Simulation summary

crystal & case & theory & remark & result \\
\hline
Σ3 (112) symmetric tilt grain boundary about the [1-10] axis in CsCl-type NiAl, with Cl substituting for Al & 2.49 at/nm² of solute & r2SCAN + Landauer transport & this method missed its lab check on pure metals' clean boundaries; may not be converged & change in specific resistance relative to the clean grain boundary 0.304 fΩ m²; AR 0.594 fΩ m²; mean electron reflectance 38.4 %; area-normalized Landauer conductance 0.6457 ×10¹⁵ S/m² \\
oxygen interstitial in the asymmetric 61.9° (1 -5 5)/(-7 -1 1) coincidence boundary (Σ17) of bcc molybdenum & number 32 of 60 candidate sites, most stable first, ranked by a machine-learned force field, solute areal density 0.71 nm⁻² & PBEsol + Landauer transport & the same calculation in r2SCAN missed its lab check on pure metals' clean boundaries & change in specific resistance relative to the clean grain boundary 0.059 fΩ m²; AR 0.958 fΩ m²; mean electron reflectance with the (1 -5 5) grain as the incident side 53.2 %; mean electron reflectance with the (-7 -1 1) grain as the incident side 55.5 %; area-normalized Landauer conductance 0.5675 ×10¹⁵ S/m² \\